Simulation summary

Cu10AgAu (C2/m)
functional: DFT-r2SCAN
volume: 12 Å³/atom

defect chalcopyrite ZnGa2Te4 (#82)
functional: PET-OMAD-S (machine-learned potential)
volume: 30 Å³/atom

SrZn2P2 (P-3m1)
functional: PET-OMAD-S (machine-learned potential)
volume: 20 Å³/atom

Hf3VP4 (P3m1)
functional: DFT-PBEsol
volume: 16 Å³/atom

trigonal InGa5As3Sb3 (#156), biaxially strained by +0.8% in the (0001) plane
functional: DFT-HSE06
volume: 27 Å³/atom

monoclinic Sn2Ge4Se2TeS3 (#8)
functional: MACE-MPA-0 (machine-learned potential)
volume: 25 Å³/atom

monoclinic Sn2Pt2S4Te3Se (#8)
functional: r2SCAN+D3(BJ)
volume: 25 Å³/atom

orthorhombic In5As4Sb (#44)
functional: GFN1-xTB (tight binding)
volume: 29 Å³/atom

monoclinic Mn8C3N (#12)
functional: r2SCAN+rVV10
volume: 10 Å³/atom

tetragonal V8Pd (#139)
functional: r2SCAN+SOC
volume: 13 Å³/atom

rhombohedral Hg2SeTe (#160)
functional: SG4
volume: 32 Å³/atom

half-Heusler HfIrBi
functional: N12
volume: 22 Å³/atom

CoAl3 (Cmcm)
functional: r2SCAN+rVV10
volume: 13 Å³/atom

orthorhombic Cr4Pd (#69)
functional: DFT-PBEsol
volume: 12 Å³/atom

tetragonal MgZnAl (#107)
functional: MS-B86bl
volume: 18 Å³/atom

trigonal Al2AuCu9 (#164)
functional: EAM (force field)
volume: 13 Å³/atom